First-principles data

Calculations on the reaction Ga-O + NH3 → Ga-NH2 + H-O of one molecule with one Ga-O bond in amorphous Ga₂O₃ network (final state of the reaction at one typical site: 1.88 Å bond, attacked Ga with 4 O neighbors, leaving O with 3 Ga neighbors, angles to the bond 123° and 136°) with r²SCAN+rVV10 (remark: a learned potential made the glass; other bonds change too; the attacked bond doesn't fully break) yield a distance from the attacked Ga to the leaving O of 2.03 Å, a distance from the attacked Ga to the molecule's N of 1.96 Å, a distance from the molecule's N to the transferred H of 4.02 Å and a distance from the leaving O to the transferred H of 0.97 Å. Calculations on the reaction Ga-O + CH3OH → Ga-OCH3 + H-O of one molecule with one Ga-O bond in amorphous InGaZnO₄ network (at one 1.84 Å bond picked for a low product, with the attacked Ga bonded to 4 O, and the leaving O to 2 Ga and 1 Zn at angles of 111° and 123° to the bond, in the product) with r²SCAN+rVV10 (remark: a learned potential made the glass; other bonds change too) yield a distance from the attacked Ga to the leaving O of 3.07 Å, a distance from the attacked Ga to the molecule's O of 1.88 Å, a distance from the molecule's O to the transferred H of 1.61 Å and a distance from the leaving O to the transferred H of 1.00 Å.